DFT results

Cs2PbF6 (space group P-3m1), (11-20) surface, 12.8 Å film by r2SCAN meta-GGA → E_vac − E_VBM 8.46 eV
CdZn2SSe2 (space group I-4m2), (100) surface, 8.0 Å film by r²SCAN+D4 → E_vac − E_VBM 5.86 eV
WZrMn2O8 (space group Cmmm), (010) surface plane, film thickness 10.5 Å by HISS (remark: not the ground state) → E_vac − E_VBM 8.36 eV
Sn2SrTe3 (space group C2/m), (010) surface plane, film thickness 20.5 Å by N12 → E_vac − E_VBM 4.62 eV